A-type La2O3, Ge_La-Al_La complex, charge 0, spin 1/2, about C1 symmetry, nucleus: Ge with 3 O at 1.80 to 1.83 Å, part of the defect and with the most spin by HSE06 (remark: this charge is never the stable one; the isotropic part lacks core polarization) → isotropic ⁷³Ge hyperfine constant -556 MHz, b(⁷³Ge) (hyperfine tensor with A∥ = a + 2b) -19.7 MHz
amorphous oxide of In and Ga in the atomic ratio 1:1, In atom (bonded to 5 O; 3.70 Å from the defect) at an O vacancy holding one H (charge +1; as H on metal; the missing O was bonded to 1 In and 2 Ga; nearest metals Ga at 1.9 Å, In at 2.2 Å, Ga at 2.4 Å, Ga at 2.9 Å and Ga at 3.5 Å) by r2SCAN (remark: such values missed their lab check, which had only other elements; a learned potential made the glass; the sign means little, as η is near 1) → ¹¹⁵In NMR quadrupolar coupling parameter C_Q -190 MHz, EFG tensor asymmetry 0.98